{"formula": "mercury telluride", "sg": "F-43m", "xc": "PBE", "bulk modulus K [GPa]": 34, "lab value": "bulk modulus = 43 GPa (zincblende)"}
{"formula": "CoLaGe3", "sg": "I4mm", "xc": "revPBE", "net magnetic moment μ [μ_B/atom]": 0.00}
{"formula": "Cs5P5Se12", "sg": "P-4", "case": "after r2SCAN+rVV10 structural relaxation", "xc": "r2SCAN+rVV10 with independent particles and HSE06's gap, where absorption reaches 1 per μm", "remark": "by direct transitions alone, 0.30 eV above the indirect gap", "calculated E_g^opt [eV]": 2.51, "lab value": "optical gap = 2.17 eV (approximate absorption edge)"}
{"formula": "chalcopyrite zinc tin arsenide", "xc": "HSE06", "modulus of elasticity in shear (isotropic) [GPa]": 35.5, "Young's modulus of a randomly oriented polycrystal [GPa]": 89.2, "ν (polycrystalline)": 0.256, "C11 [GPa]": 92.0, "C12 [GPa]": 45.0, "C13 [GPa]": 45.1, "lab value": "Young's modulus = 98 GPa"}